Calculated properties

We ran optB88-vdW//rev-vdW-DF2 on Si2H6* → SiH3SiH2* + H* on Rh(211) with 1.7 hfac ligands per nm² preadsorbed (1.78 nm² cell, hfac: hexafluoroacetylacetonate) (remark: the same calculation in rev-vdW-DF2 missed its lab check on clean surfaces' barriers; the layer rearranges into a higher form than its reference, and a lower one may exist; an adsorbate has partly split; an adsorbed state may be short-lived; the layer has a lower arrangement that the search missed; the search may have missed a lower arrangement of the layer; the saddle is mainly another motion than the bond's breaking) and found that its E_a of the reverse step, with the products adsorbed apart as the reference is 2.87 eV.
We ran r²SCAN on a Ga atom (bonded to 4 O; 3.67 Å from the defect) at an O vacancy (charge +2; the missing O was bonded to 3 Zn; nearest metals Zn at 1.8 Å, Zn at 1.9 Å, Ga at 3.0 Å, Ga at 3.1 Å and Ga at 3.2 Å) in amorphous Ga-Zn oxide (Ga:Zn = 1:2) (remark: not checked against measurements; a learned potential made the glass; includes a lasting rearrangement of the glass; without the cell's charged background, about 0.2 eV higher per unit of positive charge; with the core hole its sign may differ) and found that its Ga 1s binding energy shift without final-state effects, relative to the Ga average in the defect-free film is 0.45 eV and its defect-induced initial-state shift in the Ga 1s binding energy of the same atom is 0.02 eV.
When a thermal TaBr5/(CH3)2NNH2 ALD process for TaN on the N-terminated (10-11) face of ε-TaN (doses: 10 Pa for 2 s then 100 Pa for 10 s, with 5 s purges) is calculated with a mean-field microkinetic model on r2SCAN+rVV10//rev-vdW-DF2 (worse than guessing on published processes) (remark: this model missed its lab check; the model lacks some of a nitride's states, so a lack of growth may be false; no growth of TaN, with solid C favoured; that may be false, as this functional puts deposition too far uphill; not yet steady), the net N atom uptake per ALD cycle at 200 °C is 0.00 atoms/nm² and the net Ta atom uptake per ALD cycle at 200 °C is 0.00 atoms/nm².
When the recoil ejection of HfCl from the surface of OH-covered amorphous HfO2 (6.7 nm⁻²) whose OH was then replaced by Cl at 6.7 nm⁻² (HfCl given 15.26 eV along the outward surface normal as one unit, bound by 2 Hf-O and 3 Hf-Cl bonds, Hf 2.37 Å beneath the top atom, 1.19 nm² cell, T = 0 K, one MD run, leaving fragment counted as the kicked atoms and any ligands that stayed on them, without those that detached) is calculated with r2SCAN molecular dynamics (remark: a learned potential made the glass), the kinetic energy associated with the fragment's normal velocity at 15.14 fs is 13.49 eV, the kinetic energy associated with the fragment's normal velocity at 31.43 fs is 10.13 eV, the kinetic energy associated with the fragment's normal velocity at 48.28 fs is 6.83 eV, the kinetic energy associated with the fragment's normal velocity at 68.64 fs is 5.31 eV, the kinetic energy associated with the fragment's normal velocity at 95.64 fs is 2.86 eV and the kinetic energy associated with the fragment's normal velocity at 126.54 fs is 2.65 eV.
We ran r²SCAN on Au_{i} in ferroelectric lithium tantalate [R3c] (remark: the spin is unsure; a lower state may be missing) and found that its number of unpaired electrons (q = 0) is 1.
When a near-interface V_Ga at Al2O3/Ga-terminated GaAs(001) (9.0 Å into the GaAs from interface 2, the lower cation-terminated (001) face of GaAs against Al2O3, at a site bonded to 4 As) is calculated with r²SCAN (remark: one site in one model; a metastable level in HSE06; the defect moves or rebonds away from this site; not converged with the cell's size; the same calculation in HSE06 missed its lab check), the thermodynamic charge transition level ε(+1/0) referenced to the GaAs valence band maximum is 0.64 eV and the thermodynamic charge transition level ε(+1/-1) referenced to the GaAs valence band maximum is 0.15 eV.
We ran HSE06-D3(BJ)//r2SCAN+rVV10 on the ligand transfer Cl* + Hacac → acac* + HCl, which hands acac to a top Ga atom (originally bonded to 3 N and 2 Cl) on GaN(0001), with three Cl for every four top Ga atoms (1.05 nm² cell) (remark: r2SCAN+rVV10 missed its lab check on barriers; a higher saddle may lie on the way; other bonds change too; the polar slab has an unscreened field) and found that its forward activation barrier starting from the adsorbed reactant is 0.92 eV, its transition-state energy relative to the separated reactants is 0.44 eV and its reverse barrier from the adsorbed products is 0.28 eV.
When a vacancy of B in h-BN [P63/mmc] (net spin 2 μB at charge -1 and 1 μB at charge -2) is calculated with HISS (remark: such values missed their lab check), the relaxation energy in charge state -1, from the equilibrium geometry of charge state -2 is 1.45 eV and the relaxation energy in charge state -2, from the equilibrium geometry of charge state -1 is 0.86 eV.
We ran ωB97M-V/SMD//B3LYP-D4 on the aqueous cleavage of the Hf-O bond of HfF3-OSi(OH)3 (a cluster model of a silicate of Hf) by H3PO4 (3 further explicit waters, etchant at 1 mol/L, a path on which the metal first binds the new group) (remark: this method missed its lab check; includes the metal's uptake of water; the metal may hold too few waters; forms with a further bridge, which can be much lower, were left out) and found that its G_rel of the 1st TS (forming Hf–O bond, 25 °C, zero at separated reactants) is -54.1 kJ/mol and its G(first intermediate) − G(separated reactants) at 25 °C (intermediate with the bond intact and a new non-water group on the metal) is -59.5 kJ/mol.
When Pt(MeCp)Me3 adsorbed on fluorinated anatase TiO2(101), with 5.2 terminal F and 5.2 bridging F per nm² (adsorbed without dissociation, 0.86/nm²) is calculated with HSE06-D3//r2SCAN+rVV10 (remark: not checked against measurements; the program warned about an electronic state; the gap nearly closes, so it's sensitive to the cell and method), the adsorbate binding energy E_b (more negative = stronger binding) is -0.65 eV.
We ran GGA-PBEsol on the band of the C-H stretch of CH3 bonded to C (the higher in wavenumber of 2 such; 2 modes per cell) at the reacting site after the step SiH3(NiPr2) → SiH3* + NiPr2* on Ru(0001) with no preadsorbed species (simulation cell of 1.0 nm²) (remark: such values missed their lab check in r2SCAN+rVV10; the product may have lower forms) and found that its intensity-weighted average harmonic wavenumber is 2975 cm^-1.
We ran r2SCAN+rVV10 on As_{Zn} in ordered Mg0.5Zn0.5Se [P-4m2] (atomically ordered alloy) and found that its nearest-neighbour As–Se distance, charge state -1 is 2.59 Å and its As dopant offset from the lattice site at q = -1 is 1.00 Å.
When t-phase ZrO2 (space group P42/nmc) with 12.5 cation% Y and 6.25 cation% W (0 GPa, Zr26Y4W2O64 quasirandom supercell, single configuration) is calculated with LDA (remark: the same calculation in r2SCAN+rVV10 missed its lab check; the tetragonal cell is distorted, and is tetragonal only on average), the energy referenced to the polar Pca21 structure is -34.6 meV per formula unit.
When one H atom on free-standing monolayer h-BN with a four-atom hole (one N and its three neighbours) whose 6 rim atoms each carry one H (saddle-point configuration for penetration) is calculated with r2SCAN+rVV10 (remark: changing places with one of the sheet's atoms may be far easier), the d_⊥ from the sheet midplane is 0.00 Å, the atoms-in-molecules (Bader) charge of the hydrogen atom is 0.00 e, the H magnetic moment integrated in the PAW sphere is 0.37 Bohr magnetons, the shortest distance from the guest H to the sheet's H is 1.89 Å, the largest sheet-atom displacement is 0.06 Å and the E_def(sheet) is 0.01 eV.
When gaseous RhCp(C2H4)(CO) (name: carbonyl(cyclopentadienyl)(ethylene)rhodium) is calculated with G0W0@ωB97X-D3(BJ)//ωB97X-D3(BJ) (remark: not checked against measurements), the IE of occupied level 1, numbered from the top with degenerate levels merged is 7.5 eV, the IE of occupied level 2, numbered from the top with degenerate levels merged is 8.2 eV, the IE of occupied level 3, numbered from the top with degenerate levels merged is 9.2 eV, the IE of occupied level 4, numbered from the top with degenerate levels merged is 9.3 eV, the IE of occupied level 5, numbered from the top with degenerate levels merged is 9.4 eV and the IE of occupied level 6, numbered from the top with degenerate levels merged is 10.4 eV.
We ran RPBE//rev-vdW-DF2 on Ru(Me-amd)2(CO)2 adsorbed on Al-terminated RuAl(100) precovered with 1.9 CH3CH(CH2)CH3 per nm² (1.61 nm² cell, Me-amd: N,N'-dimethylacetamidinate) (remark: the same calculation in rev-vdW-DF2 missed its lab check on clean surfaces) and found that its adsorption energy ΔE_ads (exothermic negative) is 0.32 eV and its change in adsorption energy relative to the clean surface (positive = weaker binding) is 0.39 eV.
We ran HSE on interstitial H near the orthorhombic Hf0.5Zr0.5O2(100)/amorphous Al2O3 interface (6.5 Å into orthorhombic Hf0.5Zr0.5O2 from interface 1, bonded to 1 O in charge state +1 and to 1 Hf + 1 Zr in charge state -1) (remark: one site in one model; the H stays a proton, with its electrons on the stack's own atoms; this method missed its lab check) and found that its 91Zr isotropic hyperfine interaction at the main spin-bearing atom, charge state 0 is 63.5 MHz.
We ran r2SCAN+rVV10 on the reaction O-Ta(NMe2)4* + H2 → O-TaH(NMe2)3* + HNMe2 (co-reactant's ligand exchange; following O-H* + Ta(NMe2)5 → O-Ta(NMe2)4* + HNMe2; the grafted Ta is bonded to one O of the surface) on α-cristobalite SiO2(101) at a hydroxyl coverage of 4.9 nm⁻² (one OH per silanol Si) (simulation cell of area 1.63 nm²) (remark: charges from the smooth valence density) and found that its q_Bader(reacting Ta) at the TS is 2.65 e and its q_Bader(reacting N) at the TS is -1.24 e.
We ran LC-ωPBE-D3(BJ)/SMD//B3LYP-D4 on aqueous silicon–silicon bond oxidation in the SiF3–SiH(SiH3)2 cluster model of Si with peracetic acid as the oxidizer (multistep oxidation in 1 M etchant with 3 extra explicit solvent waters) (remark: this method missed its lab check) and found that its Gibbs free energy barrier at 25 °C (largest rise from the reactants or any preceding minimum) is 65.3 kJ/mol and its log10(k_Eyring/s⁻¹) per bond at 25 °C with 1 mol/L etchant is 1.4.
When near-interface C_O plus H in an a-Al2O3/a-InGaZn4O7 stack (at a depth of 6.6 Å in amorphous InGaZn4O7 from interface 1) is calculated with r²SCAN (remark: one site in one model; a metastable level in HSE06; the glass itself may hold the carrier; the passivant doesn't stay bonded at the defect; includes a wider rearrangement of the stack; the same calculation in HSE06 missed its lab check), the ε(0/-1) − E_VBM, a-InGaZn4O7 is 0.86 eV.
When a Bi_{Si}-Au_{Si} pair in silicon-I (charge +1, spin 3/2, about C3v symmetry, nucleus: Au with 3 Si at 2.41 Å and 1 Bi at 2.75 Å, part of the defect and with the most spin) is calculated with r2SCAN on HSE06 geometries (remark: the ground state is unsure), the integrated spin magnetization in the atom's Voronoi volume is 0.424 electrons.
We ran optB88-vdW on rev-vdW-DF2 geometries on an ordered monolayer of the phosphonic acid C10H6F17O3P (R-PO(OH)2 → RPO3H* + ½ H2, R = 1H,1H,2H,2H-perfluorodecyl) on bare (0001)-oriented rhenium surface (2.54 molecules/nm², 1 per cell) (remark: not checked against measurements; noisy by about 0.05 eV) and found that its Φ_bare is 5.26 eV.
When a single Cr adatom on monolayer MoSe2 is calculated with GGA-PBEsol (remark: the same calculation in r2SCAN+rVV10 missed its lab check on barriers; a closer site of lower spin may have been missed), the activation energy for adatom hopping along the easiest direction is 0.296 eV.
When the etch step (*N)SiF3 + HF(g) → *NH + SiF4(g) (HF breaking the last Si-N back bond, with a neighbouring group of the surface as the proton's relay; once the site has reacted with 2 HF) on Si3N4 (amorphous, surface NH2: 4.3 nm⁻², surface NH: 4.3 nm⁻²) (reaction site: Si, initial bonds to F: 1.58, 1.58 and 1.58 Å, to N: 1.67 Å, bond broken: 1.67 Å, cell area: 1.16 nm²) is calculated with transition-state theory on HSE06-D3(BJ)//r2SCAN+rVV10 (remark: r2SCAN+rVV10 missed its lab check on barriers; a higher saddle may lie on the way; its edge-sharing tetrahedra may be unusually reactive; one patch of a glass that a learned potential made; one site of one small amorphous model; the surface is metastable, as it has a lower form), the base-10 logarithm of the reaction rate in s⁻¹ per unoccupied site, starting from the gaseous reactant at 1 Torr and 250 °C is -13.8, the base-10 logarithm of the reaction rate in s⁻¹ per unoccupied site, starting from the gaseous reactant at 1 Torr and 600 °C is -7.2, the log₁₀ k at 25 °C from an intermediate, k in s⁻¹ is -28.8, the log₁₀ k at 250 °C from an intermediate, k in s⁻¹ is -10.8 and the log₁₀ k at 600 °C from an intermediate, k in s⁻¹ is -1.2.
When a Zn atom (bonded to 5 O at 1.99 to 2.08 Å) in amorphous 1:4:1 indium-gallium-zinc oxide (non-defective cell, melt-quench realization 5) is calculated with LAK on r2SCAN geometries (remark: such values missed their lab check; a learned potential made the glass), the ⁶⁷Zn NMR quadrupolar coupling parameter C_Q is 19.2 MHz.
We ran r2SCAN+rVV10 on initially bare diamond(100), with symmetric dimers (2×1), after adsorbing 15.8 HF per nm² (1.01 nm² cell) (remark: r2SCAN+rVV10's magnetism here may be an artefact) and found that its n_bb,broken per simulation cell is 0.
When gaseous La(NMe2)3 (name: tris(dimethylamido)lanthanum) is calculated with binary-encounter-Bethe (BEB) theory on G0W0 levels//ωB97X-D3(BJ) (remark: not checked against measurements), the electron-impact total ionization cross section (TICS) at 8 eV is 0.295 Å², the electron-impact total ionization cross section (TICS) at 10 eV is 1.75 Å², the electron-impact total ionization cross section (TICS) at 12 eV is 3.67 Å², the electron-impact total ionization cross section (TICS) at 15 eV is 7.13 Å², the electron-impact total ionization cross section (TICS) at 20 eV is 14.4 Å² and the electron-impact total ionization cross section (TICS) at 30 eV is 24.4 Å².
We ran r2SCAN with HSE06 band edges on Mo_{i} in ordered ZnSe0.25S0.75 [P-43m] (alloy with ordered site occupancies, growth conditions best suited to forming the defect, μ_Mo − μ_Mo(elemental) = 0 eV) (remark: a lower state may be missing; not checked against measurements) and found that its E_f(q = +2, E_F = E_VBM) is 1.01 eV, its E_f(q = +1, E_F = E_VBM) is 2.59 eV, its E_f(q = 0, E_F = E_VBM) is 5.03 eV, its E_f(q = -1, E_F = E_VBM) is 7.93 eV and its formation energy for E_F in the middle of the band gap is 4.05 eV.
We ran r2SCAN+rVV10 on a parallel bilayer of GaSe-type AlTe in AbbA BccB stacking (sites lettered from the bottom, anions in capitals) and found that its interlayer distance between facing atomic planes is 3.611 Å, its interlayer shear mode (SM) frequency for rigid layers is 12.6 cm^-1 and its ω_LBM (rigid layers) is 23.0 cm^-1.
When an O atom (neighbours Zn at 2.05 Å (which has 4 O), In at 2.16 Å (5 O), In at 2.16 Å (5 O), In at 2.38 Å (6 O); 2.57 Å from the defect) at an O vacancy holding one H (charge -1; as H on metal; the missing O was bonded to 1 Ga and 2 Zn; nearest metals Zn at 1.6 Å, Ga at 1.6 Å, Zn at 2.6 Å, Zn at 2.7 Å and Zn at 3.4 Å) in amorphous 2:1:1 indium-gallium-zinc oxide is calculated with LAK ΔSCF on r2SCAN geometries (remark: not checked against measurements; a learned potential made the glass; it may ionize in a larger cell; metals trap two of the electrons, and in HSE06 such forms are almost never as stable as charge +1; without the cell's charged background, about 0.2 eV higher per unit of positive charge), the XPS chemical shift ΔE_b of the O 1s level relative to its mean in the defect-free film is -0.43 eV.
When Ta at the Ir(111)/α-Al2O3(0001) coincidence interface with Al-terminated α-Al2O3 (solute coverage 1 atom per 0.77 nm², 3:1 coincidence cell, 30° rotation, Al2O3 strained -1.1% and -1.1%) is calculated with GGA-PBEsol (remark: the same calculation in r2SCAN missed its lab check; an idealized interface, with no sites tried inside the Al2O3; the cell's two interfaces act on each other across the thin layer), the Rice-Wang strengthening energy per solute atom (positive = strengthening, negative = embrittling), solute remaining on the Ir surface is 0.09 eV.
When an H atom (neighbours Zn at 1.63 Å (which has 3 O), In at 1.77 Å (4 O); nearest O at 2.36 and 2.53 Å) at an O vacancy holding one H (charge -1; as H on metal; the missing O was bonded to 2 In and 2 Zn; nearest metals Zn at 1.7 Å, In at 1.9 Å, Zn at 2.2 Å, In at 2.4 Å and Zn at 3.3 Å) in amorphous 3:1:1 indium-gallium-zinc oxide is calculated with LAK on r2SCAN geometries (remark: such values missed their lab check, which had only other elements; a learned potential made the glass; it may ionize in a larger cell; metals trap two of the electrons, and in HSE06 such forms are almost never as stable as charge +1), the ²H QCC (C_Q) is 0.097 MHz and the electric field gradient asymmetry parameter is 0.19.